DFT results

Calculations on the point defect Mo(C) in diamond (carbon) (charge state +1, 1 unpaired electron) with HSE06 hybrid DFT (remark: rough, as its electronic state depends on the k-points) yield a Mo-C bond length (4 nearest C atoms) of 1.84 Å and a Mo–C stretching force constant for the 4 nearest C neighbors of 32.8 eV/Å².